Task: estimate the r2SCAN+rVV10 result for a full inhibitor layer of p-toluidine (bound by toluidine + OH* → C7H8N* + H2O) on non-crystalline SiO2 with 4.1 surface OH groups per square nanometer (in-plane cell area 1.45 nm², areal density of 3.4 molecules/nm²) (remark: one patch of a glass that a learned potential made; the full layer is unfavourable at 200 °C and 100 Pa; the slab has a lower form; this layer may not form).
Answer: mean N–Si bond distance between adsorbate and surface 1.70 angstrom, average Bader charge on each molecule's largest adsorbed fragment -0.78 e and supercell dipole moment change from the uninhibited surface, positive when the positive end points to the vacuum 0.56 e Å

Q: What does DFT-PBEsol give for a single O adatom on bare β-Si3N4(0001) (remark: not checked against measurements; the surface is metastable, as it has a lower form)?
A: The adsorption energy referenced to the isolated gas-phase atom (negative if bound) is -4.464 eV.

Task: estimate the RPBE//rev-vdW-DF2 result for the reaction MoO2(acac)2(g) + CH3CH(CH3)OH(g) → Mo(s) + CH3C(CH3)O(g) + 4 CH3CHO(g) + 2 CO(g) (acac: acetylacetonate) (remark: this method missed its lab check, putting depositions too far uphill).
Answer: ΔE_rxn (electronic) 4.58 eV, reaction free energy ΔG(T = 200 °C, p_i = 1 bar for each gas) -0.03 eV, reaction free energy ΔG(T = 300 °C, p_i = 1 bar for each gas) -0.89 eV and reaction free energy ΔG(T = 400 °C, p_i = 1 bar for each gas) -1.74 eV

Task: estimate the ωB97M-V/C-PCM//B3LYP-D4 result for the wet chemical oxidation of the Ga-As bond in GaAs (cluster model Ga(OH)2(H2O)-AsH2) by aqueous H2O2 (stepwise oxidation mechanism, 3 additional explicit waters, etchant concentration 1 mol/L) (remark: this method missed its lab check; includes the metal's uptake of water; the metal may hold too few waters).
Answer: Gibbs free energy of association of the separated reactants into the reactant complex at 25 °C -11.7 kJ mol⁻¹, Gibbs energy of the first intermediate relative to the separated reactants (with the bond whole and no new group other than water on the metal after the oxidant has split, 25 °C) -226.5 kJ/mol, ΔG(separated reactants → TS2) at 25 °C with 2 H transfers in TS2 -224.3 kJ mol⁻¹, Gibbs energy of the second intermediate relative to the separated reactants (with the bond whole and no new group other than water on the metal after the oxidant has split, 25 °C) -245.6 kJ/mol, Gibbs energy of the third transition state relative to the separated reactants (Ga-O forms and Ga-As breaks, 25 °C) -231.5 kJ/mol and Gibbs energy ΔG of the post-reactive complex relative to the reactants at infinite separation (25 °C) -310.3 kJ mol⁻¹

Task: estimate the collision theory for hard spheres 5 Å across result for the gas-phase ligand-exchange reaction SnCl2 + AlH3 → SnHCl + AlH2Cl (remark: not checked against measurements; no saddle was found, and the real rate may be far lower; the pair may be trapped as a complex).
Answer: upper bound on log10(k_∞/cm³ molecule⁻¹ s⁻¹) at 100 °C -9.4, upper bound on log10(k_∞/cm³ molecule⁻¹ s⁻¹) at 200 °C -9.3, upper bound on log10(k_∞/cm³ molecule⁻¹ s⁻¹) at 300 °C -9.3 and upper bound on log10(k_∞/cm³ molecule⁻¹ s⁻¹) at 400 °C -9.2

Task: estimate the RPBE//rev-vdW-DF2 result for Al(CH3)Cl2(a) → AlCl2(a) + CH3(a) at the Al-terminated RuAl(100) surface.
Answer: E_a from the adsorbed reactant 0.88 eV and transition-state energy relative to the gas-phase reactant -0.47 eV

Q: What does DFT-r2SCAN give for D022 Al3Ti(112) under a thin melt-quenched SiO2 layer (layer with 38 atoms nm⁻², mean of 2 structures, cell cross-section 110 Å²) (remark: a learned potential made the layer)?
A: The average Al–O bond length between deposited atoms and the substrate is 1.88 angstrom, the average Al–Si bond length between deposited atoms and the substrate is 2.67 angstrom, the average Ti–O bond length between deposited atoms and the substrate is 2.05 angstrom and the average Ti–Si bond length between deposited atoms and the substrate is 2.77 angstrom.

Task: estimate the transition-state theory on HSE06-D3(BJ)//r2SCAN+rVV10 result for the reaction O-H* + Hf(NMe2)4 → O-Hf(NMe2)3* + HNMe2 (Hf(NMe2)4 = tetrakis(dimethylamido)hafnium) at a full inhibitor layer of 3-hexyne (bound by hexyne + H* → C6H11*; 2.7 per nm²), less one molecule per cell, on non-crystalline TiO2 with 4.1 surface OH groups per square nanometer (in-plane cell area 1.46 nm², pressure of the gas 10 Pa) (remark: not checked against measurements; one patch of a glass that a learned potential made; the separated products may be too high; with estimated vibrations).
Answer: Arrhenius desorption energy E_des of the gaseous product, T = 250 °C 0.54 eV and base-10 logarithm of the product desorption rate constant in s⁻¹ at 250 °C 12.8

Q: What does DFT-r2SCAN give for cubic BN [F-43m] ((111)[1-10] shear loading, all other σ_ij = 0)?
A: The d(B–N) of the most stretched bond at shear strain γ = 17.5% is 1.598 angstrom, the d(B–N) of the most stretched bond at shear strain γ = 21% is 1.615 angstrom, the d(B–N) of the most stretched bond at shear strain γ = 24.5% is 1.635 angstrom, the d(B–N) of the most stretched bond at shear strain γ = 28% is 1.660 angstrom, the d(B–N) of the most stretched bond at shear strain γ = 28.9% is 1.691 angstrom and the d(B–N) of the most stretched bond at shear strain γ = 29.3% is 1.709 angstrom.

Task: estimate the r2SCAN+rVV10 result for wz-GaN with a cation-site Sc concentration of 25% (fully relaxed, single Ga36Sc12N48 SQS) (remark: not checked against measurements).
Answer: longitudinal acoustic velocity along c (open circuit) 7.35 km/s

Task: estimate the r2SCAN molecular dynamics result for one impact of a neutral 14 eV Ar atom on graphite(0001) slab (incident axis tilted 45° from the surface normal, two top-layer C atoms 1.90 and 1.47 Å off axis, slab T = 0 K, depth from the top host atom (+ below, − above)) (remark: one trajectory, not a mean).
Answer: potential energy change at 46.1 fs 4.78 eV, potential energy change at 58.3 fs 4.45 eV, potential energy change at 70.2 fs 4.74 eV, potential energy change at 82 fs 3.88 eV, potential energy change at 93.7 fs 3.86 eV and potential energy change at 105.5 fs 4.49 eV

Q: What does PBE0-D3(BJ)//ωB97X-D3(BJ) give for the product complex of the gas-phase ligand exchange Ir(acac)(cod) + BH3 → IrH(cod) + BH2OC(CH3)(CHC(CH3)(O)) (singlet; acac: acetylacetonate, cod: 1,5-cyclooctadiene) (remark: not checked against measurements)?
A: The enthalpy change from the free reactants at 298 K is -160.8 kJ mol⁻¹.

Q: What does ωB97M-V//r2SCAN+rVV10 give for the reaction Al* + F* + HNMe2(g) → Al(NMe2)* + HF(g) at a top Al atom (originally bonded to 2 O and 2 F) on non-crystalline Al2O3 with 7.2 F atoms per square nanometre (1.11 nm² slab cell) (remark: not checked against measurements; one patch of a glass that a learned potential made; the surface is metastable, as it has a lower form)?
A: The energy change on ligand uptake is 0.92 eV.

Q: What does rev-vdW-DF2 give for C2 adsorbed on O-precovered Ru(0001) with 13.8 O atoms per nm² (slab cell with a surface area of 1.02 nm²)?
A: The shortest C–Ru bond length between adsorbate and surface is 2.00 angstrom and the length of the C–C bond in the adsorbed state is 1.33 angstrom.

Task: estimate the transition-state theory on ωB97M(2)//PBE0-D3(BJ) result for the gas-phase reaction HfF4 + H2S → HfF3(SH) + HF (remark: not checked against measurements; the saddle lies below the separated products; the barrier from the reactants' complex may be much higher).
Answer: log10 of the rate per molecule in s⁻¹ at a co-reactant partial pressure of 100 Pa and 200 °C -2.8, log10 of the rate per molecule in s⁻¹ at a co-reactant partial pressure of 100 Pa and 300 °C -1.7 and log10 of the rate per molecule in s⁻¹ at a co-reactant partial pressure of 100 Pa and 400 °C -1.0

Q: What does optB88-vdW//rev-vdW-DF2 give for the surface reaction ScBr3_ads → ScBr2_ads + Br_ads on Al3Sc(111), Al/Sc termination (remark: the same calculation in rev-vdW-DF2 missed its lab check)?
A: The E_a from the adsorbed reactant is 0.81 eV and the transition-state energy relative to the gas-phase reactant is -2.48 eV.

Task: estimate the rev-vdW-DF2 result for the (301) surface of CuAl2 [I4/mcm] (outer planes as cut: Cu/Al/Al/Cu at depths of 0.0/0.4/0.5/0.9 Å, axes: 6.0 × 6.0 × 4.9 Å) (remark: not checked against measurements).
Answer: workfunction 4.30 eV

Q: What does B2GP-PLYP-D3(BJ)//ωB97X-D3(BJ) give for the gas-phase DEA reaction FeBr(CO)4 + e⁻ → Fe(CO)4⁻ + Br (remark: not checked against measurements; spin-contaminated)?
A: The thermochemical threshold at 0 K is 0.67 eV.

Q: What does RPBE//rev-vdW-DF2 give for surface-bound Ta(CH3NCH2) on aluminum-terminated Al3Ta(110) (remark: the same calculation in rev-vdW-DF2 missed its lab check)?
A: The ΔE_form (ref. Ta(s), CH4(g), NH3(g), H2(g)) is 3.50 eV.

Task: estimate the LAK ΔSCF on r2SCAN geometries result for a Zn atom (neighbours O at 1.96, 2.08 and 2.12 Å; H at 1.62 Å; nearest metal Zn at 2.88 Å; 1.62 Å from the defect) at an O vacancy holding one H (charge -1; as H on metal; the missing O was bonded to 1 In, 1 Ga and 1 Zn; nearest metals Ga at 1.4 Å, In at 1.7 Å, Zn at 2.2 Å, Zn at 3.3 Å and In at 3.5 Å) in am-InGaZnO4 (remark: not checked against measurements; a learned potential made the glass; metals trap two of the electrons, and in HSE06 such forms are almost never as stable as charge +1; without the cell's charged background, about 0.2 eV higher per unit of positive charge).
Answer: zinc 2p core-level binding energy minus its mean value in the film without defects 0.03 eV

Q: What does DFT-r2SCAN give for Hf0.5Zr0.5O2:(V,N) in the polar Pca2₁ phase, 6.25% cation-site V and 3.12% anion-site N (fully relaxed, single Hf15Zr15V2O62N2 SQS) (remark: not checked against measurements)?
A: The ⟨ε_∞⟩ is 5.06.

Task: estimate the PBE0-D3(BJ)//ωB97X-D3(BJ) result for the gas-phase dissociative electron attachment e⁻ + Ge(CH2SiMe3)Cl3 → Ge(CH2SiMe3)Cl2⁻ + Cl (remark: not checked against measurements).
Answer: thermochemical threshold at 0 K 1.14 eV

Task: estimate the PBE0-D3(BJ)//ωB97X-D3(BJ) result for the gas-phase addition MoO2I2 + NH3 → Mo(NH2O)(OH)I2 (remark: not checked against measurements; part of the path wasn't followed, so the barrier may be higher).
Answer: H(TS) − H(separated reactants) at 298 K for triplet step 1 of 2 255.5 kJ mol⁻¹

Q: What does r2SCAN-D4//ωB97X-D3(BJ) give for gaseous Nb(SiH3)Cl4 (name: tetrachloro(silyl)niobium) (remark: not checked against measurements)?
A: The vertical IP is 9.12 eV, the adiabatic ionization energy (rearranged cation) is 7.62 eV, the vertical electron affinity EA_v is 2.15 eV, the EA (adiabatic) is 2.66 eV and the vertical detachment energy of the anion is 2.97 eV.